Simulation summary

Within r²SCAN+SOC, Pt₄NbTa (space group Cmmm, no. 65) (remark: doubtful: it includes the strain energy of another functional's geometry) is found to have an energy relative to the composition-weighted average of TaPt₂ and NbPt₂ in their I4/mmm forms of 0.193 meV/atom.
Within DFT-HSE06, a (100) film of CuAuYSi₂ (approx. thickness 10 Å, Ag instead of the outermost Au) is found to have an E_vac − E_F of 4.19 eV.
A neutral W-on-Nb antisite in WNbGeSi₃ (space group P4mm, no. 99) (24-site supercell) was studied in DFT-PBEsol, where its electronic DOS in a window of about ±0.4 eV centered on the Fermi energy equals 0.251 states/eV per atom.
Within DFT-PBEsol, the (100) facet of Sn₂Pb₂MgSe₅ (space group Imm2, no. 44) (8.3 Å thin film) is found to have a valence band maximum below the vacuum level of 4.45 eV.